Simulation summary

tetragonal Ca₂Sr₂Sb₂Se [I4/mmm, no. 139], on the lattice of Sr2Ca2Sb2S
functional: HSE
calculated smallest direct gap: 1.617 eV
hole mass (harmonic mean over directions): 0.367 m_e